Q: What does DFT-PBEsol give for Cu2OSe (I-42d)?
A: The average volume per atom is 14.7 Å³ per atom.

Task: estimate the DFT-PBEsol result for SrHgSn (P63mc) (-1% uniaxial strain along [0001]).
Answer: average volume per atom 27.8 Å³ per atom